Compound	System	Functional	Remark	Result
interstitial C atom in a stack of amorphous SiO2 between two Mo(110) electrodes, with 1.8 excess O atoms per nm²	8.9×10¹³ defects/cm² in the electrode's outermost atomic layer at interface 1	DFT-r2SCAN	one site in one model; includes a wider rearrangement of the stack; not checked against measurements	formation energy at the electrode's Fermi level (against graphite) -0.39 eV
O vacancy in a stack of orthorhombic Hf0.5Zr0.5O2 between W(001) electrodes	1.9 Å from the outermost atomic plane of the electrode at interface 2, coordinated by 1 W and 2 Zr, 7.5×10¹³ cm⁻²	LAK	one site in one model; not checked against measurements	formation energy at the electrode's Fermi level (against O2 molecules) 5.31 eV; scavenging energy to move this site's O into the electrode (negative if favourable) (between the electrode's inner atoms) 5.31 eV; energy to move this site's O to the nearer interface (negative if favourable) 0.40 eV
interstitial N in a stack of orthorhombic Hf0.5Zr0.5O2 between TiN(111) electrodes with 5.6 more O per nm²	1.4 Å from the outermost electrode layer at interface 2, areal density 6.3×10¹³ cm⁻²	DFT-PBEsol	one site in one model; the defect moves or rebonds away from this site; not checked against measurements	formation energy at the electrode's Fermi level (against N2 molecules) -1.24 eV
Cl in place of O in the a-HfO2 stack between TiN(001) electrodes, with an added 5.2 O/nm²	2.3 Å from the outermost atomic plane of the electrode at interface 1, coordinated by 1 Hf and 1 Ti, 8.6×10¹³ cm⁻²	DFT-HSE06	one site in one model; not checked against measurements	formation energy at the electrode's Fermi level (against Cl2 molecules and O2 molecules) 1.22 eV
interstitial O in a stack of amorphous Al2O3 between Mo(110) electrodes	8.8 Å from the electrode's outer plane at interface 1, in the amorphous Al2O3, 8.9×10¹³ per cm²	DFT-HSE06	one site in one model; includes another atom's leaving its site; includes a wider rearrangement of the stack; a lone defect's would differ; only one void was searched; not checked against measurements	formation energy at the electrode's Fermi level (against O2 molecules) -3.86 eV
O_i defect in a TiN(001)/a-Ta2O5/TiN(001) capacitor stack with an added O areal density of 5.2 nm⁻²	in the electrode, 2.3 Å from interface 1, 8.6×10¹³ cm⁻²	DFT-PBEsol	one site in one model; the defect moves or rebonds away from this site; includes a wider rearrangement of the stack; not checked against measurements	formation energy at the electrode's Fermi level (against O2 molecules) -0.01 eV
substitutional Y on the Hf site in the Ti3AlC(001)/m-HfO2(001)/Ti3AlC(001) metal–insulator–metal stack	z = 2.9 Å from the electrode's outer plane, interface 1, 6 O coordination, 7.5×10¹³ cm⁻²	DFT-r2SCAN	one site in one model; not checked against measurements	formation energy at the electrode's Fermi level (against hcp Y and hcp Hf) -1.27 eV
platinum-electrode stack, Pt(111)/a-SiO2/Pt(111), with one oxygen vacancy	within the amorphous SiO2 layer, d = 3.8 Å from the electrode's outermost plane, interface 1, 2 Si neighbours, 9.9×10¹³ cm^-2	DFT-HSE06	one site in one model; includes a wider rearrangement of the stack; run without spin; not checked against measurements	formation energy at the electrode's Fermi level (against O2 molecules) 5.14 eV; scavenging energy to move this site's O into the electrode (negative if favourable) (between the electrode's inner atoms) 5.82 eV; energy to move this site's O to the nearer interface (negative if favourable) 3.73 eV
Al on W's site in a stack of amorphous HfO2 between W(110) electrodes with 6.2 more O per nm²	in the electrode's outer plane at interface 1, at a site bonded to 2 O + 6 W, 8.8×10¹³ per cm²	LAK	one site in one model; includes a wider rearrangement of the stack; not checked against measurements	formation energy at the electrode's Fermi level (against fcc Al and bcc W) -1.18 eV
oxygen vacancy in a stack of (010)-oriented monoclinic ZrO2 between two TiN(001) electrodes	3-fold Zr-coordinated site in m-ZrO2, 9.9 Å from the electrode's outermost plane at interface 2, 9.2×10¹³ cm⁻²	DFT-r2SCAN	one site in one model; not checked against measurements	formation energy at the electrode's Fermi level (against O2 molecules) 6.49 eV; scavenging energy to move this site's O into the electrode (negative if favourable) (in a vacancy of N that the electrode already has) 1.92 eV; energy to move this site's O to the nearer interface (negative if favourable) 0.86 eV
vacancy on an O site in a stack of m-HfO2(010) with Mo(110) electrodes on both sides	3-fold Hf-coordinated site in m-HfO2, 6.2 Å from the electrode's outermost plane at interface 1, 9.4×10¹³ cm⁻²	DFT-r2SCAN	one site in one model; only metastable here; not checked against measurements	formation energy at the electrode's Fermi level (against O2 molecules) 6.70 eV; scavenging energy to move this site's O into the electrode (negative if favourable) (between the electrode's inner atoms) 5.92 eV; energy to move this site's O to the nearer interface (negative if favourable) 2.01 eV
interstitial O in a stack of amorphous Al2O3 between TaN(001) electrodes with 4.8 more O per nm²	2.0 Å from the electrode's outer plane at interface 2, 8.0×10¹³ per cm²	LAK	one site in one model; the defect moves or rebonds away from this site; includes a wider rearrangement of the stack; not checked against measurements	formation energy at the electrode's Fermi level (against O2 molecules) -3.13 eV
a C vacancy in a stack of monoclinic HfO2(001) between TaC(001) electrodes	4.4 Å inside the electrode from interface 1, at a site bonded to 6 Ta, 7.5×10¹³ per cm²	LAK	one site in one model; not checked against measurements	formation energy at the electrode's Fermi level (against graphite) 0.13 eV
Nb substituting for Hf in amorphous HfO2 sandwiched between Ru(0001) electrodes	2.5 Å from the outermost atomic plane of the electrode at interface 1, coordinated by 5 O and 3 Ru, 10.5×10¹³ cm⁻²	LAK	one site in one model; not checked against measurements	formation energy at the electrode's Fermi level (against bcc Nb and hcp Hf) 2.19 eV
substitutional Mg_Si in the a-SiO2-based stack between Ru(0001) electrodes, O excess 1.1 nm⁻²	z = 2.8 Å from the electrode's outer plane, interface 1, 4 O coordination, 10.5×10¹³ cm⁻²	DFT-r2SCAN	one site in one model; not checked against measurements	formation energy at the electrode's Fermi level (against hcp Mg and Si) 0.74 eV
O vacancy in an a-HfO2 stack contacted on both sides by TaN(001) electrodes	within the amorphous HfO2 layer, d = 7.2 Å from the electrode's outermost plane, interface 2, 3 Hf neighbours, 8.0×10¹³ cm^-2	DFT-r2SCAN	one site in one model; not checked against measurements	formation energy at the electrode's Fermi level (against O2 molecules) 6.02 eV; scavenging energy to move this site's O into the electrode (negative if favourable) (between the electrode's inner atoms) 4.99 eV; scavenging energy to move this site's O into the electrode (negative if favourable) (in a vacancy of N that the electrode already has) 4.10 eV; energy to move this site's O to the nearer interface (negative if favourable) 1.81 eV
Al substituting for W in an amorphous SiO2 capacitor with W(110) electrodes and 1.8 additional O atoms per nm²	outermost electrode layer at interface 1, site coordinated by 2 O + 8 W, 8.8×10¹³ cm⁻²	DFT-PBEsol	one site in one model; not checked against measurements	formation energy at the electrode's Fermi level (against fcc Al and bcc W) -0.61 eV
interstitial-type O defect in an electrode/dielectric/electrode stack of Pt(111) and amorphous HfO2	1.7 Å from the outermost electrode layer at interface 1, areal density 9.9×10¹³ cm⁻²	DFT-r2SCAN	one site in one model; the defect moves or rebonds away from this site; includes a wider rearrangement of the stack; not checked against measurements	formation energy at the electrode's Fermi level (against O2 molecules) -1.52 eV
interstitial H atom in a stack of amorphous Al2O3 between two W(110) electrodes, with 6.2 excess O atoms per nm²	in the electrode, 3.8 Å from interface 1, 8.8×10¹³ cm⁻²	DFT-HSE06	one site in one model; not checked against measurements	formation energy at the electrode's Fermi level (against H2 molecules) 0.76 eV
La on Hf's site in a stack of amorphous HfO2 and amorphous SiO2 between TiN(001) electrodes with 1.7 more O per nm²	11.2 Å from the electrode's outer plane at interface 2 (with the amorphous SiO2) and 0.3 Å from the boundary between the oxides, in the amorphous HfO2, at a site bonded to 6 O, 8.6×10¹³ per cm²	LAK	one site in one model; includes a wider rearrangement of the stack; not checked against measurements	formation energy at the electrode's Fermi level (against double hcp La and hcp Hf) -1.76 eV